DFT results

* nickel monosilicide (space group Pnma, No. 62), As-F pair (As on Si's site and F off-centre on a vacant Si site), MnP prototype, 96-site cell, pair distance d = 3.00 Å vs 2.65 Å between their ideal sites, no host neighbors in common, F 3-fold coordinated by Ni: RPBE on rescaled r2SCAN geometries (remark: not checked against measurements; may include binding to the vacancy beside F; the interaction reaches far, so further shells and periodic images may matter) binding energy (positive if they attract) 0.296 eV
* hydroxylated β-Ga2O3(010) surface with 5.8 terminal and 5.8 bridging OH groups per nm², surface O atom (bonded to H and Ga, and to Ga of the adsorbate; 0.3 Å below the adsorbate-free surface's top heavy atom) beside the adsorbed product of the step O-GaEt2* + H2O → O-GaEt(OH)* + C2H6 (earlier: GaEt3 binds at O-H and loses Et as C2H6), adsorbed at a surface density of 0.73 × 10¹⁴ per cm²: r2SCAN on r2SCAN+rVV10 geometries (remark: the product may have lower forms) Bader charge of O (ground state) -1.30 e, Bader charge of O (with the core hole, counting its charge) -0.80 e